Calculated properties

compound  space group  case  method  remark  result
tetragonal HfMn2As2  I4/mmm  -  SevenNet-0 (machine-learned potential)  doubtful: it relaxed to a cell whose proportions differ from the given one's by over 8%  volume 15.2 Å³/atom
Rb2MgHgF6  Fm-3m  -  PBEsol  -  energy of formation -2.62 eV/atom
rhombohedral Ta5Ga2C3  R-3m  -  PET-OMat-S (machine-learned potential)  -  shear modulus (Hill average) 114.6 GPa; Young's modulus (Hill average) 289.8 GPa; elastic constant C11 341.0 GPa; elastic constant C12 116.0 GPa; elastic constant C13 154.6 GPa; elastic constant C33 314.7 GPa
rhombohedral PbSi7C3Ge5  R3m  under 8 GPa  r²SCAN+SOC  -  density of states within about 0.4 eV of the Fermi level 0.099 states/eV per atom
BaSr2MgTe4  Cmmm  P2/m order with 62% unlike pairs  PBEsol  -  energy relative to the P2/m order with 46% unlike pairs -39.15 meV/atom
orthorhombic BaYAgSe3  Cmcm  ε_biax = -2% in the (001) plane  MACE-MPA-0 (machine-learned potential)  -  energy relative to the unstrained cell 6.853 meV/atom; mean in-plane stress, positive in tension -2.068 GPa
rhombohedral ScRh4Al3  R-3m  lattice fixed to that of ScRh4Ga3  PBEsol  -  bulk modulus 188 GPa
monoclinic lithium chromium oxide  C2/m  ε_biax = -1.5% in the (001) plane  PBEsol  -  net moment 0.00 μB/atom